r2SCAN+rVV10 gives the reaction B2H6(g) → BH3* + BH3(g) (dissociative adsorption) at two neighbouring rebonded atoms at a step's foot (bare Ge and bare Ge) on Si(001)-(2×1) with SB steps having rebonded edges and H passivation away from the reaction site (A = 4.73 nm² per surface cell) a length of the newly formed B-Ge bond in the product of 2.13 Å.